Simulation summary

According to DFT (LDA), cubic NbFe2 (#227) has a magnetic moment per atom of 0.7 μ_B/atom. At the PBEsol+U level, C15 UOs2 shows a magnetic moment per atom of 0.4 μ_B/atom. At the hybrid DFT (HSE06) level, trigonal LiCrS2 (#164) (on the lattice of LiCrSe2) shows a magnetic moment per atom of 0.8 μ_B/atom. At the optB86b-vdW+SOC level, orthorhombic WCrPt2 (#65) (remark: not the ground state) shows a magnetic moment per atom of 0.4 μ_B/atom. According to DFT (r2SCAN), tetragonal Ni4Cu3 (#139) (+0.75% biaxial strain in the (001) plane) has a magnetic moment per atom of 0.3 μ_B/atom. At the r2SCAN+SOC level, rutile VO2 (P42/mnm) shows a magnetic moment per atom of 0.3 μ_B/atom. According to AM05, trigonal TaNb2TiCo8 (#156) has a magnetic moment per atom of 0.4 μ_B/atom. At the DFT-PBEsol level, FeBi2PbO6 (R3) (R3 order with 42% unlike pairs) shows a magnetic moment per atom of 0.2 μ_B/atom. At the DFT-PBEsol level, trigonal IrNi3Ti6Al2 (#156) shows a magnetic moment per atom of 0.0 μ_B/atom. According to PBEsol+SOC, cubic W2CrMn (#225) (on the lattice of V2CrMn) has a magnetic moment per atom of 0.0 μ_B/atom. According to hybrid DFT (HSE06), CrPt2 (Cm) (on the lattice of CrIr2) has a magnetic moment per atom of 1.3 μ_B/atom. At the DFT-PBEsol level, V3FeAl2C2 (P3m1) (+2% biaxial strain in the (0001) plane) shows a magnetic moment per atom of 0.2 μ_B/atom. At the DFT-PBEsol level, rhombohedral Y3TiCo8 (#160) (at 2.5 GPa) shows a magnetic moment per atom of 0.0 μ_B/atom. At the DFT (r2SCAN) level, Mn2B2Ge (Cmmm) shows a magnetic moment per atom of 0.8 μ_B/atom. At the MN15-L level, cubic Rb2CuTlF6 (#225) shows a magnetic moment per atom of 0.0 μ_B/atom. According to r2SCAN+SOC, cubic Ba4Fe (#221) has a magnetic moment per atom of 0.4 μ_B/atom.